DFT results

| Crystal | Space group | System | Theory | Result |
|---|---|---|---|---|
| Cu1 P3 Si2 | Imm2, orthorhombic | hole carriers | HSE06 + SOC | Seebeck coefficient at 300 K (doping 1e+18 per cm³) 461 μV/K; Seebeck coefficient at 300 K (doping 1e+19 per cm³) 287 μV/K; Seebeck coefficient at 300 K (doping 1e+20 per cm³) 118 μV/K; Seebeck coefficient at 300 K (doping 1e+21 per cm³) 19 μV/K |
| Na3Ca3GaP4 | P63mc | - | DFT-r2SCAN | electronic permittivity 6.70; ionic permittivity 7.70; refractive index 2.59; birefringence 0.126; reflectance below the gap 0.196; electronic polarisability 39.8 Å³ per formula unit |